First-principles data

When the (310) surface of Pb15BiTe16 in Im-3m is calculated with r2SCAN meta-GGA, the surface energy is 0.24 J/m².
When the (011) surface of orthorhombic Hf₃Mn₂Ga₆ in Pmmn is calculated with RPBE (remark: on the Mn side of (011), next to Mn), the energy of NH3's fragments side by side in RPBE is -1.56 eV.
When the (10-1) surface of Zr6C3O2 in C2/m (slab: large) is calculated with BEEF-vdW, on RPBE's structures, the adsorption energy of H by BEEF-vdW is -0.60 eV.
We ran band alignment (HSE06, as a correction to r2SCAN+rVV10) on the (010) surface of monoclinic AgSi₂P₃ in Cc (against: water) and found that its margin for making hydrogen at pH 7 by HSE06 is -0.29 eV, its margin for making oxygen at pH 7 by HSE06 is -0.07 eV and its limiting margin for splitting neutral water by HSE06 is -0.29 eV.
When the (111) surface of epsilon-iron monosilicide in P2₁3 (spin-restricted) is calculated with r2SCAN meta-GGA (remark: may be polar), the surface energy is 2.88 J/m².
We ran r2SCAN meta-GGA on monoclinic Sr₂Cu(PO₄)₂ in C2/m and found that its formation energy is -2.69 eV per atom.
We ran r2SCAN+rVV10 on the (101̄4) surface of rhombohedral PbSnTeSe in R3m and found that its surface energy is 0.35 J/m².
We ran r2SCAN meta-GGA on a Heᵢ center in rhombohedral La₂MgMnO₆ in R3̄ (remark: in a cell of 20 atoms) and found that its binding energy of one added He atom is -2.06 eV and its volume that one added He atom takes up is 6.5 Å³.